First-principles data

| Formula | Symmetry | Method | Remark | Mixing energy relative to KCdCl$_{2}$Br and RbCdCl$_{2}$Br in the P4/mmm structure [meV per atom] |
|---|---|---|---|---|
| Cd$_{2}$KRbCl$_{4}$Br$_{2}$ | I4/mmm | AM05 | doubtful: the cell and its end members may not have kept one structure | 0.113 |